formula; space group; case; functional; remark; result
BaLaTi2N5; P4/mmm, No. 123; uniaxial strain ∥ [001]: +0.5%; PET-OMat-S (machine-learned potential); -; "E_strained − E_unstrained 0.199 meV/atom; uniaxial stress (tension positive) 0.842 GPa"
CSi5; C222; +4.5% biaxial strain in the (010) plane; MS0; -; "E_strained − E_unstrained 46.89 meV/atom; avg. in-plane stress (+ = tension) 9.665 GPa"
CuGeSiP3; Cm, No. 8; biaxial ε_∥ = -0.75%, (100) plane; PET-OMat-S (machine-learned potential); -; "E_strained − E_unstrained 1.227 meV/atom; avg. in-plane stress (+ = tension) -1.350 GPa"
Cu3AsTe4; I-42m; +1.5% shear strain between [110] and [001]; PET-OMat-S (machine-learned potential); -; "E_strained − E_unstrained 0.397 meV/atom; shear stress 0.312 GPa"
CuAgHgSnTe4; I-4; +2.25% biaxial strain in the (001) plane, other dimensions held; GGA-PBEsol; -; "E_strained − E_unstrained 9.099 meV/atom; avg. in-plane stress (+ = tension) 2.223 GPa"
In4AlP4Sb; R3m; +1% uniaxial strain along [0001]; mBEEF; -; "E_strained − E_unstrained 0.865 meV/atom; uniaxial stress (tension positive) 1.134 GPa"
SrCoPdO6; P-31m, No. 162; +2% axial strain along [0001] at fixed cross-section; GGA-PBEsol; doubtful; E_strained − E_unstrained 1.472 meV/atom
MoCo4Al5; P4/mmm, No. 123; +2.4% biaxial strain in (001), no Poisson relaxation; PET-OMat-S (machine-learned potential); -; "E_strained − E_unstrained 16.40 meV/atom; avg. in-plane stress (+ = tension) 8.303 GPa"
TiNi5Cu2; I4/mmm, No. 139; biaxial ε_∥ = +1.6%, (001) plane; r2SCAN+rVV10; -; "E_strained − E_unstrained 2.654 meV/atom; avg. in-plane stress (+ = tension) 2.344 GPa"
spinel ZnGa2O4; Fd-3m; +1.5% biaxial strain in the (001) plane, other dimensions held; r2SCAN meta-GGA; -; "E_strained − E_unstrained 5.853 meV/atom; avg. in-plane stress (+ = tension) 6.034 GPa"
In8As7Sb; P-4m2, No. 115; +3.6% biaxial strain in (001), no Poisson relaxation; GAM; -; "E_strained − E_unstrained 19.82 meV/atom; avg. in-plane stress (+ = tension) 2.615 GPa"
AlNbO4; P21212; +0.5% biaxial strain in the (100) plane; SevenNet-l3i5 (machine-learned potential); -; "E_strained − E_unstrained 0.488 meV/atom; avg. in-plane stress (+ = tension) 1.485 GPa"